DFT results

Compound, Space group, Functional, Result
K2As, Immm, DFT-HSE06, calculated least direct gap 0.25 eV; density 2.27 g/cm³; energy above competing phases 104 meV/atom
Sm4Tl3Si2, Cmmm, DFT-PBEsol, formation energy -0.6 eV/atom
SrPaTaO6, P-6c2, DFT-r2SCAN, net magnetic moment 0.0 μB/atom
Pd2SeS2Cl, C2/m, r2SCAN+rVV10, volume 20 Å³/atom